[rev-vdW-DF2] Hf2PS2Cl [Pm], sheet, 4 layers (remark: doubtful: the gap is so narrow that the bands may be crossed or inverted): calculated direct gap E_g,dir = 0.184 eV